* Ti/ML-WSe2 (single adatom) at 1.5% biaxial tension: r²SCAN+rVV10 closest Se separation at the energetically most favourable adsorption site 2.54 angstrom, perpendicular height over the clean surface's highest atom, in the most favorable site 1.64 angstrom, Bader charge at the lowest-energy site 0.84 e, absolute Hirshfeld spin moment of the adatom at its most stable site 2.56 μ_B
* adsorbed Mn monomer on ML 1T-PtSe2: r²SCAN+rVV10 (remark: the adatom is only metastable, as it can enter the surface; the adatom is metastable, as it's lower once it enters or rearranges the surface) closest Se separation at the energetically most favourable adsorption site 2.40 angstrom, perpendicular height over the clean surface's highest atom, in the most favorable site 0.81 angstrom, Bader charge at the lowest-energy site 1.03 e, absolute Hirshfeld spin moment of the adatom at its most stable site 4.42 μ_B